Simulation summary

| Crystal | System | Functional | Remark | Initial-state Ga 1s binding-energy shift (relative to its element's mean in the defect-free film) [eV] | Initial-state Ga 1s binding-energy shift (relative to the same atom without the defect) [eV] |
|---|---|---|---|---|---|
| amorphous Ga-Zn mixed oxide with a molar Ga-to-Zn ratio of 5:1 | Ga atom (with a share of the trapped electrons; neighbours O at 1.86, 1.88 and 1.98 Å; nearest metal Ga at 2.38 Å; 1.7 Å from the defect) at an O vacancy with one H 3.9 Å away (charge -1; as H on metal; the missing O was bonded to 2 Ga and 2 Zn; the metals nearest to the vacant site are Ga at 1.4 Å, Ga at 1.7 Å, Ga at 2.1 Å, Ga at 3.0 Å and Ga at 3.6 Å) | DFT-r2SCAN | not checked against measurements; a learned potential made the glass; metals trap two of the electrons; without the cell's charged background, about 0.2 eV higher per unit of positive charge; with the core hole its sign may differ | -0.10 | -0.40 |